{"compound": "TiSiO4", "space_group": "Cmmm", "method": "PBE", "calculated density [g/cm^3]": 4.143, "average distance from each atom to its closest neighbor [Å]": 1.840, "cell length a [Å]": 6.294, "unit-cell edge length b [Å]": 6.360, "lattice parameter c [Å]": 2.802, "mean distance between the titanium site and the 6 closest atoms [Å]": 1.956}